First-principles data

We ran LAK ΔSCF on r2SCAN geometries on a Ga atom (neighbours O at 1.88, 1.90, 1.98 and 2.01 Å; H at 1.65 Å; nearest metal Ga at 2.95 Å; 1.65 Å from the defect) at an O vacancy holding two H (charge +2; as one H on metal and a hydroxyl; the missing O was bonded to 2 Ga and 1 Zn; nearest metals Zn at 1.7 Å, Ga at 1.8 Å, Ga at 3.1 Å, Ga at 3.3 Å and Ga at 3.3 Å) in amorphous Ga-Zn oxide (Ga:Zn = 2:1) (remark: not checked against measurements; a learned potential made the glass; includes a lasting rearrangement of the glass; without the cell's charged background, about 0.2 eV higher per unit of positive charge) and found that its ΔBE(Ga 2p) relative to the Ga mean in the defect-free film is 0.05 eV.
When the complex formed by S on the As site and a Ga-site vacancy in CuAu-I ordered InGaAs$_2$ (In and Ga in alternate (001) planes (the real alloy is mostly random), charge -2, atom: Ga with 1 S at 2.35 Å and 3 As at 2.46 to 2.48 Å, 2.4 Å from the defect) is calculated with HSE06 ΔSCF on r2SCAN geometries (remark: such values missed their lab check, which had only other elements; one k-point can split like atoms by about 0.3 eV), the binding-energy shift of the Ga 2p photoemission peak from its position in the defect-free material is -0.17 eV.
When the complex formed by Ga on the Hf site and Ga on the Hf site in HfZrO$_4$ (space group Pc, #7) (polar orthorhombic phase, Hf and Zr in alternate (001) planes, charge -2, atom: Ga with 6 O at 1.94 to 2.28 Å, part of the defect) is calculated with PBEsol ΔSCF on r2SCAN geometries (remark: such values missed their lab check, which had only other elements), the Ga 2p XPS chemical shift vs. Ga on the Hf site (q = -1) is -0.17 eV.
We ran LAK ΔSCF on r2SCAN geometries on a Ga atom (with a share of the trapped electrons; neighbours O at 1.85, 1.86 and 1.95 Å; nearest metal Zn at 2.45 Å; 1.65 Å from the defect) at an O vacancy (charge 0; the missing O was bonded to 1 Ga and 2 Zn; nearest metals Zn at 1.6 Å, Zn at 1.6 Å, Ga at 1.6 Å, Zn at 3.2 Å and Zn at 3.4 Å) in non-crystalline Ga-Zn oxide of metal composition Ga:Zn = 1:5 (remark: not checked against measurements; a learned potential made the glass) and found that its ΔBE(Ga 2p) relative to the Ga mean in the defect-free film is -0.13 eV.
We ran HSE06 ΔSCF on r2SCAN geometries on a Ga atom (with a share of the trapped electrons; neighbours O at 1.84, 1.86 and 1.87 Å; nearest metal In at 2.58 Å; 1.82 Å from the defect) at an O vacancy holding one H (charge -1; as H on metal; the missing O was bonded to 1 In and 2 Ga; nearest metals Ga at 1.8 Å, In at 2.1 Å, Ga at 2.1 Å, Ga at 3.4 Å and Ga at 3.6 Å) in non-crystalline In-Ga oxide of metal composition In:Ga = 1:5 (remark: not checked against measurements; a learned potential made the glass; metals trap two of the electrons, and in HSE06 such forms are almost never as stable as charge +1; without the cell's charged background, about 0.2 eV higher per unit of positive charge) and found that its ΔBE(Ga 2p) relative to the Ga mean in the defect-free film is -1.27 eV.
When a Ga atom (neighbours O at 1.95, 1.96, 1.97, 2.11 and 2.13 Å; H at 1.61 Å; nearest metal Zn at 2.77 Å; 1.61 Å from the defect) at interstitial H (charge -1; as H on metal; nearest metals Ga at 1.6 Å, In at 2.6 Å, Ga at 2.7 Å, Zn at 2.7 Å and Ga at 2.8 Å) in amorphous In-Ga-Zn oxide (In:Ga:Zn = 2:1:1) is calculated with r2SCAN ΔSCF (remark: not checked against measurements; a learned potential made the glass; usually not the lowest form at this charge; without the cell's charged background, about 0.2 eV higher per unit of positive charge), the ΔBE(Ga 2p) relative to the Ga mean in the defect-free film is -0.83 eV.
When a Ga atom (with a share of the trapped electrons; neighbours O at 1.87, 1.97 and 2.02 Å; nearest metal Ga at 2.54 Å; 1.38 Å from the defect) at an O vacancy holding one H (charge -1; as H on metal; the missing O was bonded to 2 Ga and 1 Zn; nearest metals Ga at 1.4 Å, Ga at 1.8 Å, Zn at 2.8 Å, Ga at 3.2 Å and Ga at 3.3 Å) in non-crystalline Ga-Zn oxide of metal composition Ga:Zn = 5:1 is calculated with LAK ΔSCF on r2SCAN geometries (remark: not checked against measurements; a learned potential made the glass; metals trap two of the electrons; without the cell's charged background, about 0.2 eV higher per unit of positive charge), the ΔBE(Ga 2p) relative to the Ga mean in the defect-free film is -0.20 eV.
When a Ga atom (bonded to 3 N at 1.96 to 2.00 Å; 0.0 Å from the defect's centre; 0.7 Å into the GaN from the interface at the Ga face (0001) of GaN) at a Ga dangling bond (backed by three N) (charge 0; spin moment 1 μB; 0.7 Å into the GaN from the interface at the Ga face (0001) of GaN) in a stack of SiO$_2$ on the polar planes of GaN is calculated with r2SCAN ΔSCF on HSE06 geometries (remark: atoms' shifts narrowly missed their lab check; one small model of the interface; the mean of any spin-split line), the E$_B$(Ga 2p, with defect) − E$_B$(Ga 2p, same atom without defect) is 0.08 eV.
When a Ga atom (bonded to 1 O at 1.81 Å and 3 As at 2.55 to 2.65 Å; bonded to the added O; 2.0 Å into the In0.5Ga0.5As from the interface) at an As dangling bond (backed by one Al, one Ga and one In) with O in place of the As (charge 0; 0.7 Å into the In0.5Ga0.5As from the interface) in a stack of Al$_2$O$_3$ on the As-terminated In$_{0.5}$Ga$_{0.5}$As(001) surface is calculated with HSE06 ΔSCF (remark: atoms' shifts narrowly missed their lab check; one small model of the interface; the alloy is an ordered stand-in), the shift in the gallium 2p core-electron binding energy from its mean inside the pristine In$_{0.5}$Ga$_{0.5}$As is 0.36 eV.
We ran LAK ΔSCF on r2SCAN geometries on a Ga atom (with a share of the trapped electrons; neighbours O at 1.93, 1.97, 2.04 and 2.25 Å; nearest metal Ga at 2.38 Å; 4.48 Å from the defect) at interstitial H (charge -1; as a hydroxyl; nearest metals Ga at 2.1 Å, Ga at 2.3 Å, In at 2.4 Å, Zn at 2.7 Å and Zn at 3.2 Å) in amorphous In-Ga-Zn-O (In:Ga:Zn = 2:3:1) (remark: not checked against measurements; a learned potential made the glass; the structure isn't a minimum in HSE06; metals trap two of the electrons, and in HSE06 such forms are almost never as stable as charge +1; without the cell's charged background, about 0.2 eV higher per unit of positive charge) and found that its ΔBE(Ga 2p) relative to the Ga mean in the defect-free film is -0.58 eV.
We ran LAK ΔSCF on r2SCAN geometries on a Ga atom (neighbours O at 1.86, 1.93, 1.95 and 2.04 Å; H at 1.64 Å; nearest metal Ga at 3.09 Å; 1.64 Å from the defect) at an O vacancy holding one H (charge -1; as H on metal; the missing O was bonded to 3 Ga; nearest metals Ga at 2.0 Å, Ga at 2.0 Å, Ga at 2.6 Å, Ga at 2.7 Å and Ga at 3.0 Å) in amorphous-phase Ga$_2$O$_3$ (remark: not checked against measurements; a learned potential made the glass; metals trap two of the electrons; without the cell's charged background, about 0.2 eV higher per unit of positive charge) and found that its ΔBE(Ga 2p) relative to the Ga mean in the defect-free film is -0.39 eV.
We ran HSE06 ΔSCF on r2SCAN geometries on the complex formed by C on the As site and Te on the As site in zinc-blende GaAs (space group F$\bar{4}$3m, #216) (charge 0, atom: Ga with 1 C at 2.02 Å, 2 As at 2.49 Å and 1 Te at 2.76 Å, 2.0 Å from the defect) (remark: such values missed their lab check, which had only other elements; one k-point can split like atoms by about 0.3 eV) and found that its binding-energy shift of the Ga 2p photoemission peak from its position in the defect-free material is 0.15 eV.
When a Ga atom (bonded to 4 N at 1.92 to 1.97 Å; 3.7 Å from the defect's centre; 4.1 Å into the Al0.25Ga0.75N from the interface at the N face (000-1) of Al0.25Ga0.75N) at interstitial H (charge -1; 4.8 Å into the Al0.25Ga0.75N from the interface at the N face (000-1) of Al0.25Ga0.75N) in a stack of Al$_2$O$_3$/Al$_{0.25}$Ga$_{0.75}$N(0001) is calculated with PBEsol ΔSCF on HSE06 geometries (remark: atoms' shifts narrowly missed their lab check; one small model of the interface; the glass has partly ordered), the shift in the gallium 2p core-electron binding energy from its mean inside the pristine Al$_{0.25}$Ga$_{0.75}$N is -0.38 eV, the initial-state term of the Ga 2p XPS chemical shift, measured from the mean peak position within the Al$_{0.25}$Ga$_{0.75}$N layer of the defect-free model is -0.38 eV and the core-hole screening term in the gallium 2p photoemission shift from the mean line inside the Al$_{0.25}$Ga$_{0.75}$N before the defect is introduced is 0.00 eV.
We ran r2SCAN ΔSCF on a Ga atom (with a share of the trapped electrons; neighbours O at 1.86, 1.91 and 1.93 Å; nearest metal Zn at 2.43 Å; 1.45 Å from the defect) at an O vacancy (charge 0; the missing O was bonded to 1 Ga and 2 Zn; nearest metals Ga at 1.4 Å, Zn at 1.5 Å, Zn at 1.8 Å, Ga at 3.3 Å and Ga at 3.4 Å) in non-crystalline Ga-Zn oxide of metal composition Ga:Zn = 1:1 (remark: not checked against measurements; a learned potential made the glass) and found that its ΔBE(Ga 2p) relative to the Ga mean in the defect-free film is -0.01 eV.
When a Ga atom (bonded to 3 N at 1.88 to 1.89 Å; 2.4 Å from the defect's centre; 1.2 Å into the GaN from the interface at the Ga face (0001) of GaN) at an O vacancy (charge +2; 1.1 Å into the amorphous Al2O3 from the interface at the Ga face (0001) of GaN) in a stack of Al$_2$O$_3$/GaN(0001) is calculated with PBEsol ΔSCF on HSE06 geometries (remark: atoms' shifts narrowly missed their lab check; one small model of the interface; the glass has partly ordered; includes a wider rearrangement of the stack), the shift in the gallium 2p core-electron binding energy from its mean inside the pristine GaN is 1.39 eV, the initial-state term of the Ga 2p XPS chemical shift, measured from the mean peak position within the GaN layer of the defect-free model is 1.39 eV and the core-hole screening term in the gallium 2p photoemission shift from the mean line inside the GaN before the defect is introduced is 0.00 eV.
When the complex formed by Ga on the In site and Ti on the In site in c-In$_2$O$_3$ (charge +1, on the In site with 6 O at 2.13 to 2.23 Å, atom: Ga with 5 O at 1.97 to 2.06 Å, part of the defect) is calculated with r2SCAN ΔSCF (remark: such values missed their lab check, which had only other elements), the Ga 2p XPS chemical shift vs. Ga on the In site (q = 0) is 0.53 eV, the Ga 2p BE shift due to initial-state effects, relative to the Ga-on-In defect at q = 0 is 0.56 eV and the core-hole screening contribution to the Ga 2p binding-energy shift with respect to substitutional Ga_In with charge 0 is -0.03 eV.